First-principles data

| crystal | symmetry | theory | highest phonon frequency at q = 0 for the cell used in the calculation [1/cm] | energy per atom referenced to the Immm atomic arrangement [meV/atom] |
|---|---|---|---|---|
| SnSi3O8 | Pmm2 | rigid-ion Morse (force field) | 1054 | 12.85 |